Calculated properties

Formula	Space group	Theory	Result
Sr2RuFeO6	C2/m	PBEsol	N(E) within ~0.2 eV of E<sub>F</sub> 0.482 states/eV per atom; spin polarisation in the vicinity of the Fermi level 27.45 %; maximum local spin moment 2.792 Bohr magnetons
Pt<sub>2</sub>NiCo<sub>3</sub>	C2/m	r²SCAN	magnetic moment 1.20 μB per atom